rev-vdW-DF2 predicts that monoclinic PtS4Se2Ta2 (C2/m) (P = 6 GPa) has a computed band gap Eg of 0.00 eV.

HSE06 hybrid DFT predicts that triclinic C2NOZr4 (P-1) has a computed band gap Eg of 0.00 eV.

HSEsol gives tetragonal CoIn6NiPd4 (I4/mmm) a computed band gap Eg of 0.00 eV.

r2SCAN+rVV10 gives B2 IrAl (Pm-3m) a computed band gap Eg of 0.00 eV.

SCAN0 gives Cd2HgSSe2 (Cmc21) a computed band gap Eg of 1.99 eV.

TASK predicts that rhombohedral Hg2Se7Zn5 (R3m) has a computed band gap Eg of 1.16 eV.

B1WC predicts that β-krypton difluoride (P = 8 GPa) has a computed band gap Eg of 4.35 eV.

HSE06+D3(BJ) gives triclinic C9H5N (P-1) ((001) in-plane biaxial strain of +0.75%) a computed band gap Eg of 3.86 eV.

TM predicts that tetragonal Al5Co2Ni2Rh (P4/mmm) (remark: doubtful: the cell isn't fully relaxed) has a computed band gap Eg of 0.00 eV.

HSE06 hybrid DFT predicts that tetragonal BaBi2MgOSr2 (I4mm) has a computed band gap Eg of 0.39 eV.

r2SCAN meta-GGA gives monoclinic La8P4SSe2 (C2/m) (under uniaxial strain of -2.4% in the [010] direction) a computed band gap Eg of 0.00 eV.

HSE06 hybrid DFT gives tetragonal C2GeSnTa2 (I-4m2) a computed band gap Eg of 0.00 eV.

N12 predicts that rhombohedral Cd2HfO6Ti (R3) (under uniaxial strain of -1.5% in the [0001] direction) has a computed band gap Eg of 3.26 eV.

mBEEF predicts that orthorhombic Co4Ge2Si2Ta3 (Immm) has a computed band gap Eg of 0.00 eV.

optPBE-vdW predicts that tetragonal Al5NiPtRu3 (P4mm) (+4.5% shear, axes [001] and [100]) has a computed band gap Eg of 0.00 eV.

r2SCAN meta-GGA predicts that monoclinic Rb3SiTe3 (C2/m) has a computed band gap Eg of 2.12 eV.

HSE06 hybrid DFT gives BiSb6As (R3m) a computed band gap Eg of 0.00 eV.

LAK gives In3Ga2BAs6 (P3m1) a computed band gap Eg of 0.00 eV.

SCAN predicts that NaCaCoH6 (F-43m) (on the lattice of NaSrCoH6) has a computed band gap Eg of 2.77 eV.

HSEsol predicts that orthorhombic Co6Ta5W (Immm) has a computed band gap Eg of 0.00 eV.

HSE06 hybrid DFT gives tetragonal CaO4Ru (I41/a) (remark: not the ground state) a computed band gap Eg of 1.73 eV.

DFT (PBEsol) predicts that orthorhombic Ge2N2O (Imm2) ((100) in-plane biaxial strain of +2%) has a computed band gap Eg of 2.48 eV.

DFT (PBEsol) predicts that Fe3Zn (R-3m) (spins alternating (11-20) planes) has a computed band gap Eg of 0.00 eV.

DFT-LDA gives rhombohedral La2LiNbO6 (R3) a computed band gap Eg of 3.54 eV.